When the V_N–C complex in Ta4N5 [I4/m, no. 87] (lowest-energy N site) is calculated with PBEsol on rescaled r2SCAN geometries (remark: not checked against measurements), the base-10 logarithm of the number of vacancies per host atom needed to bind half of the carbon atoms at 100 °C is -62.5, the base-10 logarithm of the number of vacancies per host atom needed to bind half of the carbon atoms at 400 °C is -34.9 and the base-10 logarithm of the number of vacancies per host atom needed to bind half of the carbon atoms at 800 °C is -22.1.